Simulation summary

[SevenNet-0 (machine-learned potential)] BaLaPt2Bi2 (space group P-3m1): arithmetic mean of the Voigt and Reuss shear moduli = 12.95 GPa, Hill-averaged Young's modulus = 35.78 GPa, c11 = 91.73 GPa, c12 = 63.57 GPa, c13 = 44.66 GPa, c33 = 41.53 GPa
[r2SCAN] K2NaLiZn2Se4 (space group C222): atomic volume = 24.5 Å^3/atom